DFT results

Y2ScPdGa3Ge2 (Amm2) | DFT (r2SCAN) | Drude plasma energy ħΩ_p 3.19 eV | RMS Fermi velocity 4.23 ×10⁵ m/s | product of electrical resistivity ρ and carrier mean free path λ 22.0 ×10⁻¹⁶ Ω m² | plasma frequency along the direction where it is lowest 3.04 eV | highest plasma frequency ωp in any direction 3.41 eV | ρ × λ (best axis) 21.2 ×10⁻¹⁶ Ω m²
Y4Rh3Au (P4/mmm) | DFT (r2SCAN) | mean Y Bader volume 14.8 Å3 | mean Rh Bader volume 26.3 Å3 | mean Au Bader volume 27.6 Å3
NiY2B10 (Pbam, orthorhombic) | DFT (r2SCAN) | Y-4d N(EF) per eV per Y atom 0.31 | Ni-3d N(EF) per eV per Ni atom 0.39 | B-2p N(EF) per eV per B atom 0.091
Rh2Ni2W (C2/m, monoclinic) | DFT (r2SCAN) | real part ε1 of the complex permittivity for 633 nm light -1.4 | imaginary permittivity ε″ at 633 nm 37
Al2Mn2LaC (P4/mmm, tetragonal) | DFT (r2SCAN) | absolute value of the nuclear quadrupole coupling constant of manganese 45.4 MHz | highest-frequency Mn NQR line 13.6 MHz | electric field gradient Vzz at Al -0.06 ×10²¹ V/m² | EFG asymmetry (Al) 0.00 | absolute value of the nuclear quadrupole coupling constant of aluminum 0.221 MHz | highest-frequency Al NQR line 0.066 MHz
Sn2Pd5Y (Immm, orthorhombic) | DFT (r2SCAN) | mean Y Bader volume 14.5 Å3 | mean Pd Bader volume 19.5 Å3 | mean Sn Bader volume 19.6 Å3
Ga3NaCs2F12 (R-3m, rhombohedral) | DFT (r2SCAN) | mean atomic volume 15.7 A^3/atom
CmCoH4 (Cmcm) | r²SCAN shifted to the HSE06 gap | long-wavelength refractive index 3.06 | high-frequency relative permittivity 9.34 | n at 589 nm 3.63 | long-wavelength birefringence 0.115 | Δn(589 nm) 0.101 | direct absorption onset at α = 1 μm⁻¹ 1.71 eV
Cs3LaBi2Se6 (C2/m) | r²SCAN+rVV10 | calculated band-gap energy 2.30 eV
β-SrCN2 | DFT (r2SCAN) | electron band mass 0.59 m_e
CaAu2S4O16 (C2/m, monoclinic) | DFT (r2SCAN) | E_f -1.35 eV per atom
GaIn3O6 (Ia-3, cubic) | r²SCAN shifted to the HSE06 gap | direct absorption onset at α = 10 μm⁻¹ 4.03 eV | coefficient of direct absorption for 589 nm light 0.00 per μm | η_max of an ideal 0.5 μm thick solar cell (direct transitions only) 1.9 %